Computed values

fourth transition state in the aqueous oxidation of the Cd-Te bond of Cd(OH)(H2O)2-TeH (a cluster model of CdTe) by H2O2, 3 further explicit waters, etchant at 1 mol/L, multistep oxidation; at this point: Te-O forms and 2 H transfers by ωB97M-V/SMD//B3LYP-D4 → Cd-Te Wiberg bond order (bond to the leaving group) 0.36, intrinsic atomic orbital charge on the central Cd 1.46 e, intrinsic atomic orbital charge on the leaving Te 0.61 e